Calculations on Mo substituting for Co in B20 CoSi (space group P213) (1 in 16) with OFR2 yield a ΔE_sub of 1.94 eV.

Calculations on Ga₂SiGeO₆ (space group P31m, trigonal) with DFT (LDA) yield an electron effective mass m* of 0.31 m0.

Calculations on the (101̄0) surface plane of Lu-Pd-Al compound LuPdAl (space group P6̄2m, hexagonal) (18.6 Å film) with BEEF-vdW (remark: doubtful: it includes the strain energy of another functional's geometry) yield a surface formation energy of 1.54 J/m².

With DFT-r2SCAN, we obtain for Ca2Pd4SnGe3 (space group C222) a lattice parameter along the a axis of 6.067 Å, a length of lattice vector b of 6.075 Å and a c lattice constant of 10.61 Å.

With vdW-DF-cx, we obtain for the (11-20) surface of Al3BN2P2 (space group P3m1) (4.9 Å film) an IP of 5.24 eV.

With DFT-PBEsol, we obtain for a neutral Zn vacancy (next to 3 Se and 1 Te) in Zn5Se2Te3 (space group Imm2) (30-atom cell, from the pure elements) (remark: doubtful) a ΔE_f of 2.46 eV.

With DFT-PBEsol, we obtain for the (311) surface plane of Ca-Tl compound CaTl₃ (space group Pm3̄m, cubic) (4.3 Å film) a density of states N(E) averaged over approximately E_F ± 0.2 eV of 0.860 states/eV per atom.

With rVV10, we obtain for Cl substituting for S (4-fold site) in Sc3S4 (space group P-1) (1 in 16) (remark: doubtful: it includes the strain energy of another functional's geometry) a ΔE_sub of 0.16 eV.

With DFT-HSE06, we obtain for the (100) surface plane of Cu₂ZnO₃ (copper zinc oxide) (space group Pmmn, orthorhombic) (7.8 Å film) an EA of 4.64 eV.

Calculations on V substituting for W (6-fold site) in W2Mo4C5Si (space group P3m1) (25% V) with DFT-r2SCAN yield a lattice parameter along the a axis of 2.921 Å, a c lattice constant of 17.82 Å, an average nearest-neighbor distance at the 6-coordinate dopant site of 2.158 Å and a relative change in volume per atom of -0.857 %.

Calculations on the neutral point defect V_Ba in Ba-Pd-Ga compound BaPd₃Ga₂ (space group P6/mmm, hexagonal) (36-atom cell, from the pure elements) with DFT-PBEsol yield a ΔE_f of 2.35 eV.

With DFT-r2SCAN, we obtain for the (101) surface of Fe2CoB2 (space group P4/mbm) (3.8 Å film) a density of states N(E) averaged over approximately E_F ± 0.2 eV of 0.553 states/eV per atom, a spin polarization near the Fermi level of -39.37 % and a highest spin moment of any atom of 2.897 μ_B.